DFT results

[r²SCAN] ScHfC2 (R-3m), (10-14) surface: surface energy = 1.68 J/m2
[r²SCAN] hexagonal MoP (10-10): surface energy = 2.29 J/m2
[r²SCAN] Mg3Al2B8O (R-3m), (0001) surface: surface energy = 1.94 J/m2
[GGA-PBEsol] Fe3Al4Si (P4/mmm), (001) surface, no spin: surface energy = 1.55 J/m2
[r²SCAN] monoclinic Mg2GaSbN4 (032) (Pc, No. 7): surface energy = 1.58 J/m2
[r²SCAN] Pt6HfO8 (Fm-3m), (211) surface: surface energy = 1.36 J/m2
[r²SCAN] hexagonal KF (21-30) (P63/mmc, No. 194): surface energy = 0.39 J/m2
[r²SCAN] monoclinic K4MgS3 (20-1) (C2/m, No. 12): surface energy = 0.22 J/m2
[r2SCAN+rVV10] rhombohedral Bi4CoRh3Te4 (3-2-12) (R3, No. 146), no spin (remark: may be polar): surface energy = 1.14 J/m2
[GGA-PBEsol] orthorhombic Ca2ReC2 (112) (Pnma, No. 62): surface energy = 1.30 J/m2
[r²SCAN] orthorhombic Ti5Si4 (120) (Pnma, No. 62): surface energy = 2.12 J/m2
[r²SCAN] LaAgHf2N4 (P-3m1), (01-11) surface: surface energy = 1.10 J/m2
[r2SCAN+rVV10] tetragonal Zn4SbAsI2 (103) (I-42m, No. 121): surface energy = 0.42 J/m2
[r²SCAN] tetragonal Ba2MoO5 (211) (P4mm, No. 99): surface energy = 0.57 J/m2
[r²SCAN] rhombohedral ZnBeSiO4 (10-11) (R-3, No. 148): surface energy = 1.09 J/m2
[r2SCAN+rVV10] monoclinic BiSb3O6 (001) (P21, No. 4): surface energy = 0.49 J/m2